tetragonal In3CuP2Te2 (P-4m2) by DFT-HSE06 => HSE06 hole complexity factor 0.8, HSE06 hole effective mass along the lightest direction 0.27 m₀, largest principal hole effective mass (HSE06) 0.79 m₀, HSE06 minimum direct VB1–VB2 splitting near the VBM 0.16 eV, assured p-type complexity factor at the HSE06 level 0.8, assured DOS mass md* for holes from HSE06 0.30 m₀
orthorhombic In2Sr3P4 (Pnnm) by HSE06 with spin-orbit coupling => computed E_gap 1.32 eV
orthorhombic Ga3ZnTi2(131) surface (Cmmm) by RPBE => ΔE_ads of undissociated CO at the RPBE level -1.48 eV
CaV4O9 (P4/n) by DFT-r2SCAN => surface oxygen vacancy formation energy 5.16 eV
triclinic CuVP2O8 (P-1) by r²SCAN+U+rVV10 => bulk elastic modulus 90 GPa
tetragonal ZnCdCu4Si2S8 (P-42m) by r²SCAN, without spin-orbit coupling, at 300 K => electron density-of-states effective mass 0.24 m₀, m*_DOS,h 2.03 m₀
Y5W2O12 (C2/m) by r²SCAN+U+rVV10 (remark: the magnetic order is undecided) => maximum local magnetic moment 0.18 μB, μ0M 0.05 T, min(E_non-FM) − EFM 0.0 meV per magnetic atom
monoclinic Ta3Zr2Ge4(11-1) surface (P21/c) by DFT-r2SCAN => surface energy 1.82 J/m^2